First-principles data

| formula | system | method | remark | initial-state O 1s binding-energy shift from the perfect crystal (one atom 2.4 Å from the defect's centre) [eV] | initial-state O 1s binding-energy shift from the perfect crystal (one atom 2.5 Å from the defect's centre) [eV] | initial-state O 1s binding-energy shift from the perfect crystal (mean over 2 atoms 2.7 Å from the defect's centre) [eV] | initial-state O 1s binding-energy shift from the perfect crystal (one atom 2.8 Å from the defect's centre) [eV] | initial-state O 1s binding-energy shift from the perfect crystal (one atom 2.9 Å from the defect's centre, the lower in value of 2 sorts there) [eV] | initial-state O 1s binding-energy shift from the perfect crystal (one atom 2.9 Å from the defect's centre, the higher in value of 2 sorts there) [eV] |
|---|---|---|---|---|---|---|---|---|---|
| m-hafnia | Te at the O position, O site (3 × Hf, 2.04–2.14 Å), q = +2 | r2SCAN meta-GGA | such values missed their lab check | 1.17 | 0.97 | 0.62 | 0.53 | 0.41 | 0.54 |